CdI2-type nickel(IV) oxide, Zn_Ni, dopant: Zn, 11.1% / RS-DDH (remark: doubtful) / theoretical largest energy gap near the Fermi level: 0.868 eV